{"formula": "pristine TiN(100)", "case": "ordered monolayer of the thiol C11H24S (R-SH → RS* + ½ H2, R = undecyl), 3.2 molecules per nm², 2 per cell", "xc": "r2SCAN+rVV10 on rev-vdW-DF2 geometries", "remark": "this kind of calculation missed its lab check; such changes were mostly too negative", "change in work function after coating (Δφ) [eV]": 0.91}
{"formula": "pristine Co(0001)", "case": "ordered monolayer of the sulfonic acid C12H26O3S (R-SO3H → RSO3* + ½ H2, R = dodecyl), 3.81 molecules per nm², 1 per cell", "xc": "optB88-vdW on rev-vdW-DF2 geometries", "remark": "this kind of calculation missed its lab check; such changes were mostly too negative; noisy by about 0.05 eV", "change in work function after coating (Δφ) [eV]": -0.47}
{"formula": "pristine (001) facet of monoclinic-phase WO₃", "case": "ordered monolayer of the thiol C4H10S (R-SH → RS* + H*, R = butyl, H* on a surface anion), 1.84 molecules per nm², 1 per cell", "xc": "optB88-vdW on rev-vdW-DF2 geometries", "remark": "this kind of calculation missed its lab check; such changes were mostly too negative; protons moved, so the layer isn't quite the equation's product", "work function shift relative to the uncoated surface, from the vacuum potential step in the absence of band bending [eV]": -1.34}
{"formula": "H-terminated Si(100)-(2×1) (one H per dimer atom)", "case": "ordered monolayer of the alkene C12H7F17 (Si-H* + R-CH=CH2 → Si-CH2CH2R*, R = 1H,1H,2H,2H-perfluorodecyl), 3.38 molecules per nm², 2 per cell", "xc": "BEEF-vdW on rev-vdW-DF2 geometries", "remark": "this kind of calculation missed its lab check; such changes were mostly too negative", "work function shift relative to the uncoated surface, from the vacuum potential step in the absence of band bending [eV]": 0.67}
{"formula": "pristine Ag(111)", "case": "ordered monolayer of the phosphonic acid C4H11O3P (R-PO(OH)2 → RPO3H* + ½ H2, R = butyl), 3.97 molecules per nm², 2 per cell", "xc": "optB88-vdW on rev-vdW-DF2 geometries", "remark": "this kind of calculation missed its lab check; such changes were mostly too negative; noisy by about 0.05 eV", "change in work function after coating (Δφ) [eV]": -0.57}
{"formula": "bare rutile TiO2(110)", "case": "ordered monolayer of the thiol C8H18S (R-SH → RS* + H*, R = octyl, H* on a surface anion), 2.61 molecules per nm², 1 per cell", "xc": "rev-vdW-DF2", "remark": "this kind of calculation missed its lab check; sensitive to the slab's thickness; such changes were mostly too negative", "work function shift relative to the uncoated surface, from the vacuum potential step in the absence of band bending [eV]": -0.74}
{"formula": "pristine Ru(0001)", "case": "ordered monolayer of the sulfonic acid C12H26O3S (R-SO3H → RSO3* + ½ H2, R = dodecyl), 3.97 molecules per nm², 1 per cell", "xc": "BEEF-vdW on rev-vdW-DF2 geometries", "remark": "this kind of calculation missed its lab check; such changes were mostly too negative", "change in work function after coating (Δφ) [eV]": -2.66}
{"formula": "pristine Au(111)", "case": "ordered monolayer of the phosphonic acid C12H27O3P (R-PO(OH)2 → RPO3* + H2, R = dodecyl), 4.58 molecules per nm², 1 per cell", "xc": "rev-vdW-DF2", "remark": "this kind of calculation missed its lab check; such changes were mostly too negative; without the herringbone reconstruction", "change in work function after coating (Δφ) [eV]": -0.06}
{"formula": "pristine Cu₂O(111)", "case": "ordered monolayer of the phosphonic acid C12H24F3O3P (R-PO(OH)2 → RPO3H* + H*, R = 12,12,12-trifluorododecyl, H* on a surface anion), 2.15 molecules per nm², 2 per cell", "xc": "r2SCAN+rVV10 on rev-vdW-DF2 geometries", "remark": "this kind of calculation missed its lab check; such changes were mostly too negative; a non-stoichiometric surface may be more stable; a proton has passed between the heads, so the equation gives their average form; includes a rearrangement of the surface", "work function shift relative to the uncoated surface, from the vacuum potential step in the absence of band bending [eV]": -0.19}
{"formula": "pristine (1̄11) facet of monoclinic-phase HfO₂", "case": "ordered monolayer of the phosphonic acid C2H7O3P (R-PO(OH)2 → RPO3H* + H*, R = ethyl, H* on a surface anion), 4.58 molecules per nm², 2 per cell", "xc": "r2SCAN+rVV10 on rev-vdW-DF2 geometries", "remark": "this kind of calculation missed its lab check; such changes were mostly too negative; a proton has passed between the heads, so the equation gives their average form", "work function shift relative to the uncoated surface, from the vacuum potential step in the absence of band bending [eV]": -1.30}
{"formula": "pristine (1̄11) facet of monoclinic-phase ZrO₂", "case": "ordered monolayer of the amine C12H27N (R-NH2 → RNH2*, R = dodecyl), 4.51 molecules per nm², 2 per cell", "xc": "BEEF-vdW on rev-vdW-DF2 geometries", "remark": "this kind of calculation missed its lab check; such changes were mostly too negative", "work function shift relative to the uncoated surface, from the vacuum potential step in the absence of band bending [eV]": -2.36}
{"formula": "pristine Cu(100)", "case": "ordered monolayer of the phosphonic acid C12H27O3P (R-PO(OH)2 → RPO3* + H2, R = dodecyl), 4.51 molecules per nm², 2 per cell", "xc": "r2SCAN+rVV10 on rev-vdW-DF2 geometries", "remark": "this kind of calculation missed its lab check; such changes were mostly too negative", "change in work function after coating (Δφ) [eV]": 0.07}